Crystal  Case  Theory  Remark  Solute segregation energy to the energetically preferred site from a substitutional site in bulk RhAl (negative if bound) [eV]
Al substituting for Rh at the Σ3 (111)[1-10] symmetric tilt grain boundary in CsCl-type RhAl  one antisite atom per 0.61 nm²  PBEsol  not checked against measurements; the antisite atom relaxes over 1 Å off that site  -1.84